Within r2SCAN+rVV10, Hf(OiPr)4 adsorbed on Mo(110), with half a layer of O in threefold hollows (2×1) (coverage 0.55 per nm², intact) is found to have a shortest bond from adsorbate Hf to surface O of 2.17 Å, a shortest bond from adsorbate O to surface Mo of 2.13 Å, a largest change in Hf-O bond length on adsorption of 0.215 Å, a largest change in C-O bond length on adsorption of 0.050 Å and a largest change in C-H bond length on adsorption of 0.049 Å.

HfCl4(ads) on TiN(111) with oxygen termination (1 ML, next nitrogen sites) and an H:O ratio of 1:3 in the terminating layer, H being bound to O (undissociated, 1.08 molecules/nm²) was studied in r2SCAN+rVV10 (remark: an idealized termination), where its shortest bond from adsorbate Hf to surface O equals 2.02 Å, its shortest hydrogen bond (O-H···Cl, from the surface's H to the acceptor) equals 2.05 Å and its largest change in Hf-Cl bond length on adsorption equals 0.126 Å.